First-principles data

formula	space group	functional	calculated energy gap [eV]
Al$_2$InN$_3$	P3m1, no. 156	HSE06	2.34
ordered Sc$_{0.5}$Al$_{0.5}$N	P3m1, no. 156	HSE06	4.53